Computed values

* Nb3Mo4Pd (Im-3m, no. 229), wavelength: 633, thickness: 10: r2SCAN, from the optical spectrum ħω_p (Drude) 5.81 eV